First-principles data

Task: estimate the PBEsol ΔSCF on r²SCAN geometries result for a N_O center in ordered Hf0.5Zr0.5O2 (Pc) (polar orthorhombic phase, Hf and Zr in alternate (001) planes, charge -1, on the O site with 2 Hf at 2.12 to 2.24 Å and 2 Zr at 2.15 to 2.26 Å, atom: Zr with 6 O at 2.08 to 2.29 Å and 1 N at 2.10 Å, 2.1 Å from the defect) (remark: such values missed their lab check, which had only other elements).
Answer: core-level Zr 3d binding-energy shift (relative to the perfect crystal) -0.66 eV